Computed values

A nanosheet of Mg2Ga2S5 (bilayer, parallel stacking, S over Ga) was studied in MS0, where its computed smallest direct gap equals 2.027 eV. RuWO4 (Cmmm) (1 + 1 superlattice) was studied in SCAN+rVV10, where its volume equals 10.8 Å³ per atom. TiRhCu2Ni2 (Imm2) (1:1 superlattice) was studied in HISS, where its volume equals 12.1 Å³ per atom. Within sX-LDA, InVO4 (I41/a) is found to have an onset of strong absorption (10 per μm) of 4.123 eV, a reflectance at 589 nm of 16.32 %, a refractive index at 589 nm of 2.356, an extinction coefficient at 589 nm of 0.000, a refractive index at 193 nm of 2.464 and an extinction coefficient at 193 nm of 0.911. CrCoCuIn (P4/mmm) (2:2 superlattice) was studied in PET-OMat-S (machine-learned potential), where its shear modulus (Hill average) equals 45.51 GPa, its Young's modulus (Hill average) equals 120.1 GPa, its Poisson's ratio (Hill average) equals 0.319, its longitudinal speed of sound in a polycrystal equals 4.479 km/s, its transverse speed of sound in a polycrystal equals 2.309 km/s and its elastic Debye temperature equals 318.8 K. Within HSE03, YBiIn2O6 (P-6m2) (2 + 2 superlattice) is found to have a computed band gap of 2.02 eV. ordered MgSe0.5S0.5 (Pca2_1) (2:2 superlattice) was studied in HSE06 hybrid DFT (remark: doubtful), where its hole mass (harmonic mean over directions) equals 0.721 m_e. Mg2ZnCdSSe3 (Cm) (1:1 superlattice) was studied in r2SCAN meta-GGA, where its electron effective mass equals 0.17 electron masses. Ca2MoSeO8 (P2/c) (2:2 superlattice) was studied in DFT (PBEsol), where its electron effective mass equals 3.25 electron masses. Within MS-B86bl, YCu2Ni2In (Imm2) (1:1 superlattice) is found to have a density of states within about 0.4 eV of the Fermi level of 0.611 states/eV per atom. Within DFT (PBEsol), Hf2Zr2C (P4/mmm) (3:3 superlattice) is found to have a formation energy of -0.28 eV per atom. NbCuNi (Pma2) (2:2 superlattice) was studied in HSE06 hybrid DFT, where its density of states within about 0.4 eV of the Fermi level equals 0.958 states/eV per atom.